compound & system & method & remark & bond length O-Si [Å] & bond length O-Zr (to the adsorbate) [Å] \\
\hline
dried amorphous SiO2 surface with strained, exposed Si and a free OH density of 1.4 nm⁻² & surface O atom (bonded to Si, and to Zr of the adsorbate; 0.8 Å below the adsorbate-free surface's top heavy atom) beside reacted ZrCl4 (split into Cl3Zr (on O) and Cl (on Si)), coverage = 0.69/nm2 & r²SCAN+rVV10 & one small patch, and a learned potential made the glass; the surface is metastable, as it has a lower form; other products may be lower & 1.63 & 1.92 \\